Calculated properties

compound; space group; functional; remark; calculated electronic band gap [eV]; measured
Na2NiO12Ti5; Pm; r2SCAN+rVV10; -; 1.7; -
CsCl-type MgTm; -; DFT (PBE); 4f levels left out; 0.0; -
KSe3Ta; Pna2_1; HSE06 hybrid DFT; -; 0.0; -
Be2Ge2O7Sr; Pmn2_1; r2SCAN meta-GGA; -; 4.8; -
IRhTe; C2/m; HSE06 hybrid DFT; -; 1.1; -
InK2NaP2; Ibam; HSE06 hybrid DFT; -; 1.9; -
LiSmS2; P-3m1; HSE06 hybrid DFT; 4f levels left out; 2.5; -
CrVO4-type indium orthophosphate; Cmcm; HSE06 hybrid DFT; -; 4.5; band gap 4.5 eV (orthorhombic)
Be4F2O7Si2; Imm2; DFT (PBE); -; 5.9; -
Br7Ir3Te; P3m1; r2SCAN+rVV10; -; 1.4; -
Hg2AsCl2; C2/m; HSE06 hybrid DFT; -; 2.3; -
CrF6K2Mg; I4/mmm; r2SCAN+U; -; 2.2; -
Cl5OPS; P2_1/m; r2SCAN+D4; -; 2.3; -
europium orthoarsenate; I4_1/amd; HSE06+D3; -; 3.7; -
Br2I2Ni; C2/m; HSE06 hybrid DFT; -; 1.4; -
copper(I) tetrathiophosphate; I-42m; HSEsol; -; 2.3; -
post-perovskite IrNaO3; -; DFT (PBE); -; 0.0; -
KB2F7; Pca21; an optimally tuned hybrid; -; 15.1; -
CdInGaTe4; I-4; HSE06+D3; -; 1.9; -
BrLuO2Pb; Cmcm; HSE06 hybrid DFT; -; 3.3; -
Li7O10SbSi2; C2/m; r2SCAN meta-GGA; -; 4.7; -
Mn3Cr2O8; R-3m; r2SCAN meta-GGA; -; 0.0; -
Cl6MnTi2; P-31m; r2SCAN+U; -; 2.2; -
AlC2LiO6; I-42d; HSE06 hybrid DFT; -; 7.1; -